DFT results

## a-SiO2 with an OH site density of 4.1 sites/nm², reaction O-[C3H9Si]* + HfCl4 → O-HfCl3* + [C3H9Si]Cl at a full inhibitor layer of (dimethylamino)trimethylsilane (bound by SiMe3(NMe2) + H* → SiC3H9* + C2H7N; 2.8 per nm²), less one molecule per cell,, 1.45 nm² supercell, gas pressure 10 Pa
transition-state theory on ωB97M-V//r²SCAN+rVV10 results
remark: not checked against measurements; one patch of a glass that a learned potential made; the slab has a lower form; with estimated vibrations
decadic logarithm of the rate coefficient in s⁻¹ for reaction out of the adsorbed state at 250 °C: -1.0

## a-HfO2 with an OH site density of 6.7 sites/nm², reaction Hf(NMe2)4 → HfC8H24N4(H)* (in which the surface's O-H bond parts, with what it took from the surface in brackets; Hf(NMe2)4 = tetrakis(dimethylamido)hafnium) at a full inhibitor layer of (dimethylamino)trimethylsilane (bound by SiMe3(NMe2) + H* → SiC3H9* + C2H7N; 2.5 per nm²), less one molecule per cell,, 1.19 nm² supercell, gas pressure 10 Pa
transition-state theory on ωB97M-V//r²SCAN+rVV10 results
remark: not checked against measurements; from a constrained structure, not a true saddle; one patch of a glass that a learned potential made; with estimated vibrations
decadic logarithm of the rate coefficient in s⁻¹ for reaction out of the adsorbed state at 250 °C: 7.9

## amorphous Si3N4 with surface densities of 4.3 NH2 and 4.3 NH per nm², reaction N-H* + HfCp(OMe)3 → N-Hf(OMe)3* + CpH (HfCp(OMe)3 = (cyclopentadienyl)trimethoxohafnium), 1.16 nm² supercell, gas pressure 10 Pa
transition-state theory on HSE06-D3(BJ)//r²SCAN+rVV10 results
remark: r2SCAN+rVV10 missed its lab check on sticking probabilities; its edge-sharing tetrahedra may be unusually reactive; one patch of a glass that a learned potential made; the slab has a lower form; with estimated vibrations
decadic logarithm of the rate coefficient in s⁻¹ for reaction out of the adsorbed state at 250 °C: 2.3

## pristine Ru(0001), reaction [C6H15O3Si]* + Ru(tmm)(CO)3 → [C6H15O3Si]Ru(tmm)(CO)2* + CO (Ru(tmm)(CO)3 = tricarbonyl(trimethylenemethane)ruthenium) at a full inhibitor layer of trimethoxy(propyl)silane (bound by Si(nPr)(OMe)3 → SiC6H15O3* + ½ H2; 1.9 per nm²), 1.57 nm² supercell, gas pressure 10 Pa
transition-state theory on rev-vdW-DF2//r²SCAN+rVV10 results
remark: not checked against measurements; an unconfirmed saddle; with estimated vibrations
decadic logarithm of the rate coefficient in s⁻¹ for reaction out of the adsorbed state at 250 °C: -4.9